DFT results

Crystal & Case & Method & Remark & E$_{t}$ − E$_{v}$ (+2/+1), 4H-SiC [eV] \\
\hline
a C dangling bond (backed by three Si, a C adatom over a second-layer C) with added NH2 near the interface of SiO2 on the polar faces of 4H-SiC & 0.4 Å into the amorphous SiO2 from interface 1, the Si face, (0001), of 4H-SiC against SiO2 & HISS & one site in one model; a lower structure may be missing; the passivant also bonds to other atoms; the defect moves or rebonds away from this site; the same calculation in HSE06 missed its lab check & 1.36 \\